DFT results

(BrCl)(Cl2)(ICl3) (space group P1); rev-vdW-DF2; net moment: 0.00 μB per atom
Na2PdS6 (space group I4/m); r2SCAN+rVV10; net moment: 0.00 μB per atom
NaMn2O3(OH) (space group P-1); r2SCAN+U+rVV10; net moment: 0.00 μB per atom
chromium cobalt ruthenium phosphide (CrCoRu2P2) (space group Pmn21); LDA; net moment: 0.00 μB per atom
iron oxide (Fe2O3) (space group P42/ncm); r2SCAN+U; net moment: 0.00 μB per atom [experimental value: Fe2O3 (γ, spinel, Fd-3m): saturation moment per atom 0.46 μB]
antiperovskite Rb3AuO (space group Pm-3m); PBE; net moment: 0.00 μB per atom
Ti2Ta3C3N2 (space group I4/mmm); r2SCAN; net moment: 0.00 μB per atom
OsCl5 (space group C2/m); r2SCAN; net moment: 0.00 μB per atom
elpasolite Cs2KInF6; PBE0; net moment: 0.00 μB per atom
Na2CaSe2 (space group P-3m1); r2SCAN+rVV10; net moment: 0.00 μB per atom
lithium osmium phosphide (LiOs2P2) (space group I4/mmm); PBE; net moment: 0.00 μB per atom
MnCO3·H2O (space group P21/c); r2SCAN+U+rVV10; net moment: 0.00 μB per atom
lanthanum titanium niobium oxide (LaTiNbO6) (space group P312); r2SCAN; net moment: 0.00 μB per atom
hafnium niobium tungsten nitride (Hf2NbWN2) (space group P4mm); r2SCAN; net moment: 0.00 μB per atom
cesium bismuth telluride (CsBiTe2) (space group P-3m1); r2SCAN+rVV10; net moment: 0.00 μB per atom
VSBr3 (space group Cmm2); r2SCAN+U+rVV10 (remark: the magnetic order is undecided); net moment: 0.29 μB per atom